Calculated properties

Q: What does PBEsol ΔSCF on r2SCAN+rVV10 geometries give for a W atom (in F5W; bonded to 5 F, and to O of the surface) of the adsorbed product of the step O-H* + WF6 → O-WF5* + HF on hydroxylated (0001) surface of α-Al2O3 with a bridging OH density of 15.3 nm⁻² (coverage = 0.73/nm2) (remark: its lab check passed, but had no case like this; its calibration, in a metal, may not carry over; the product may have lower forms; less sure, as electrons probably drifted into a level that the hole pulls down; functionals disagree widely; less sure for a transition metal in a compound)?
A: The W 4f7/2 binding energy (referenced to the vacuum level of the adsorbate-free surface, calibrated to one measured line) is 40.60 eV.